With SevenNet-l3i5 (machine-learned potential), we obtain for B substituting for C (next to 4 Si) in WSi2C3 (P3m1) (1 in 12) an energy of substitution of 1.22 eV.